Computed values

According to HSEsol, Mo2S2SeTe (space group #8) (ε_biax = -1% in the (100) plane) has a theoretical direct gap Eg,dir of 1.748 eV.